Calculated properties

amorphous SiO2 (4.1 OH per nm²) after chemisorption of CoCp2 as O-Co(C5H5)* at O-H* sites with release of CpH, reaction Co(C5H5)* + H2 → CoH* + CpH, supercell area 1.45 nm², p_gas = 10 Pa by transition-state theory on ωB97M-V//r2SCAN+rVV10 (remark: not checked against measurements; one patch of a glass that a learned potential made; the precursor's own reaction is doubtful; the slab has a lower form) -> Arrhenius activation energy of desorption of the gaseous product (250 °C) 1.09 eV, log10 of the rate constant of desorption of the gaseous product in s⁻¹ (250 °C) 8.1
amorphous HfO2 with 6.7 OH per nm², reaction O-H* + MoO2Cl2 → O-MoO2Cl* + HCl at a full inhibitor layer of 3-hexyne (bound by hexyne + H* → C6H11*; 2.5 per nm²), less one molecule per cell,, 1.19 nm² cell, gas at 10 Pa by transition-state theory on optB88-vdW//r2SCAN+rVV10 (remark: not checked against measurements; one patch of a glass that a learned potential made; with estimated vibrations) -> Arrhenius activation energy of desorption of the gaseous product (400 °C) 0.52 eV, log10 of the rate constant of desorption of the gaseous product in s⁻¹ (400 °C) 11.8
Si(100)-(2×1), with one H on each dimer atom, reaction Si-H* + Hf(OiPr)4 → Si-OiPr* + HfH(OiPr)3 (Hf(OiPr)4 = tetraisopropoxohafnium), 2.36 nm² cell, gas at 10 Pa by transition-state theory on ωB97M-V//r2SCAN+rVV10 (remark: not checked against measurements) -> Arrhenius activation energy of desorption of the gaseous product (250 °C) 1.17 eV, log10 of the rate constant of desorption of the gaseous product in s⁻¹ (250 °C) 8.4
bare Mo(110), reaction C8H17S* → C8H16 + SH* at a full inhibitor layer of 1-octanethiol (bound by OctSH → C8H17S* + ½ H2; 5.9 per nm²), 1.54 nm² cell by transition-state theory on r2SCAN+rVV10 (remark: this method missed its lab check on layers' densities and losses; with estimated vibrations) -> Arrhenius activation energy of desorption of the gaseous product (250 °C) 0.76 eV, log10 of the prefactor of desorption of the gaseous product in s⁻¹ (250 °C) 18.3, log10 of the rate constant of desorption of the gaseous product in s⁻¹ (250 °C) 11.0
clean (100) surface of TiN, reaction C2H5S* → C2H4 + SH* at a full inhibitor layer of diethyl disulfide (bound by Et2S2 → 2 C2H5S*; 2.8 per nm²), lateral cell area: 1.78 nm² by transition-state theory on r2SCAN+rVV10 (remark: this method missed its lab check on layers' densities and losses; with estimated vibrations) -> Arrhenius activation energy of desorption of the gaseous product (250 °C) 0.39 eV, log10 of the prefactor of desorption of the gaseous product in s⁻¹ (250 °C) 14.7, log10 of the rate constant of desorption of the gaseous product in s⁻¹ (250 °C) 10.9
amorphous MoO3, OH coverage 4.1 nm⁻² (native MoOx model), reaction Ru(EtCp)2 → C14H17Ru* + H* (by C-H scission, and then H2O leaves to the gas; Ru(EtCp)2 = bis(ethylcyclopentadienyl)ruthenium) at a full inhibitor layer of 3-hexyne (bound by hexyne + H* → C6H11*; 2.7 per nm²), less one molecule per cell,, supercell area 1.46 nm², p_gas = 10 Pa by transition-state theory on r2SCAN+rVV10 (remark: not checked against measurements; one patch of a glass that a learned potential made; with estimated vibrations) -> Arrhenius activation energy of desorption of the gaseous product (250 °C) 0.80 eV, log10 of the prefactor of desorption of the gaseous product in s⁻¹ (250 °C) 12.7, log10 of the rate constant of desorption of the gaseous product in s⁻¹ (250 °C) 5.0